La₂NiO₄ (Fmmm, no. 69), +1.5% shear strain between [110] and [001]
functional: DFT (r2SCAN)
theoretical band gap: 1.24 eV
experiment: unstrained La2NiO4 (phase not stated): band gap = 4.0 eV